Within r2SCAN, a Zn atom (bonded to 4 O; 2.72 Å from the defect) at interstitial H (charge -1; as H on metal; nearest metals Zn at 1.8 Å, In at 1.9 Å, Ga at 2.6 Å, Zn at 2.7 Å and Ga at 3.4 Å) in underdense amorphous InGaZnO4 of density 5.53 g/cm³ (remark: not checked against measurements; a learned potential made the glass; usually not the lowest form at this charge; without the cell's charged background, about 0.2 eV higher per unit of positive charge; with the core hole its sign may differ) is found to have a Zn 1s XPS binding energy shift (initial-state approximation) referenced to the mean of all Zn sites in the defect-free film of 0.04 eV and an initial-state Zn 1s core-level binding energy shift relative to the same atom in the defect-free structure of 0.04 eV.